DFT results

ScAl4Sb5 (I-4) by DFT-HSE06 => calculated band-gap energy 1.88 eV
Ga₂AlNAs₂ (No. 119) by DFT-HSE06 => atomic volume 18.4 Å^3/atom